Within r2SCAN on HSE06 geometries, the lithium–sulfur complex (Li_Ga–S_N) in α-GaN (charge 0, spin 1/2, about Cs symmetry, nucleus: Ga with 4 N at 1.94 to 1.95 Å, 3.52 Å from the atom with the most spin) (remark: the isotropic part lacks core polarization; in a test radical the isotropic part was over 25% off the all-electron value) is found to have a gallium-69 contact hyperfine constant of -13.4 MHz and an anisotropic part (A∥ − a_iso)/2 of the ⁶⁹Ga hyperfine interaction of 0.53 MHz.